Computed values

At the transition-state theory on rev-vdW-DF2//r2SCAN+rVV10 level, the reaction O-H* + Hf(NMe2)4 → O-Hf(NMe2)3* + HNMe2 (with further changes of bonds; Hf(NMe2)4 = tetrakis(dimethylamido)hafnium) on 4H-SiC(0001), with one OH on each top Si atom (0.98 nm² cell, gas at 10 Pa) (remark: this method missed its lab check on sticking probabilities; includes a surface proton's move; no saddle was found; on the hexagonally stacked one of this polytype's two terraces; other bonds change too) shows a lg(r_net / s⁻¹) per site, competing pathways excluded, T = 150 °C of 3.0, a lg(r_net / s⁻¹) per site, competing pathways excluded, T = 250 °C of 1.0, a lg(r_net / s⁻¹) per site, competing pathways excluded, T = 350 °C of -0.3 and a lg(r_net / s⁻¹) per site, competing pathways excluded, T = 450 °C of -1.3.
According to transition-state theory on HSE06-D3(BJ)//r2SCAN+rVV10, the reaction Ru(C6H6)(chd) → Ru(C6H6)* + chd (Ru(C6H6)(chd) = (benzene)(1,3-cyclohexadiene)ruthenium) at a full inhibitor layer of bis(dimethylamino)dimethylsilane (bound by SiMe2(NMe2)2 + H* → SiC4H12N* + C2H7N; 2.1 per nm²) on amorphous SiO₂ surface with an OH density of 4.1 nm⁻² (1.45 nm² cell, gas at 10 Pa) (remark: not checked against measurements; from a constrained structure, not a true saddle; includes a rearrangement of the surface; one patch of a glass that a learned potential made; the constraint may raise the top; the products lie above the transition state; the slab has a lower form; with estimated vibrations) has a lg(r_net / s⁻¹) per site, competing pathways excluded, T = 150 °C of -38.0, a lg(r_net / s⁻¹) per site, competing pathways excluded, T = 250 °C of -30.0 and a lg(r_net / s⁻¹) per site, competing pathways excluded, T = 350 °C of -24.9.